DFT results

An In atom (bonded to 4 O; 3.78 Å from the defect) at interstitial H (charge -1; as a hydroxyl; nearest metals Zn at 2.5 Å, Zn at 2.5 Å, Zn at 2.7 Å, Zn at 3.2 Å and Zn at 3.6 Å) in low-density a-InGaZnO$_4$ model with ρ = 5.53 g·cm⁻³ was studied in r2SCAN (remark: such values missed their lab check, which had only other elements; a learned potential made the glass; it may ionize in a larger cell; metals trap two of the electrons, and in HSE06 such forms are almost never as stable as charge +1; includes a lasting rearrangement of the glass), where its ¹¹⁵In NQCC (C_Q) equals -198 MHz and its electric-field-gradient (EFG) asymmetry η equals 0.39.